1. Cs2SnHg2Te4 in C2/m, (100) surface, 8.1 Å film: DFT-LDA CBM depth below vacuum 3.54 eV
2. (010)-oriented orthorhombic CdHg2Zn2Se5 surface in Imm2, no. 44, 4.2 Å film: HSE CBM depth below vacuum 3.69 eV